First-principles data

* Ac$_{7}$Pt$_{4}$As$_{6}$ (R-3m): r²SCAN net magnetic moment μ 0.0 μ_B/atom
* K$_{2}$NiIrO$_{6}$ (C2/m): r2SCAN+U net magnetic moment μ 0.0 μ_B/atom
* Ba$_{2}$NiCoO$_{6}$ (R-3m): r²SCAN net magnetic moment μ 0.3 μ_B/atom
* Fe$_{5}$Co$_{7}$Si$_{8}$ (Pm): r²SCAN net magnetic moment μ 0.8 μ_B/atom
* monoclinic Cr$_{3}$S$_{4}$: PBE net magnetic moment μ 0.0 μ_B/atom
* Ba$_{2}$Ca$_{3}$Bi$_{3}$O$_{12}$ (P-62m): r²SCAN net magnetic moment μ 0.0 μ_B/atom
* 2H-AgGaO$_{2}$: r²SCAN net magnetic moment μ 0.0 μ_B/atom
* alpha-Sr$_{2}$VO$_{4}$: HSE06 net magnetic moment μ 0.1 μ_B/atom